Simulation summary

Crystal & Space group & Case & Theory & Remark & Result \\
\hline
orthorhombic Pd2GeSi & Pmc2_1 & - & SCAN & - & theoretical band gap 0.00 eV \\
Mg2SiGeO6 & R3 & - & HSEsol & - & theoretical band gap 5.60 eV \\
monoclinic HfTa2N3 & P2/m & - & DFT (r2SCAN) & - & theoretical band gap 0.00 eV \\
monoclinic AlB4N3P2 & Cm & - & r2SCAN+D3(BJ) & - & hole mass (harmonic mean over directions) 0.528 m_e \\
tetragonal Mn6IrNiN2 & P4/mmm & - & DFT (PBE) & - & formation energy -0.07 eV per atom \\
hexagonal HfZrTiN3 & P-6m2 & - & DFT (LDA) & doubtful: it includes the strain energy of another functional's geometry & formation energy -2.29 eV per atom \\
cubic Laves phase Au2Pb & - & +2% biaxial strain parallel to (001), zero out-of-plane strain & EAM (force field) & - & lowest optical phonon at the zone centre (negative if imaginary) 40.11 cm⁻¹ \\
orthorhombic SnPbGe2 & Pmm2 & uniaxially strained by -1.6% along [001] & DFT (PBE) & - & density of states within about 0.2 eV of the Fermi level 0.191 states/eV per atom; energy relative to the unstrained cell 0.996 meV/atom; uniaxial stress, positive in tension -0.495 GPa \\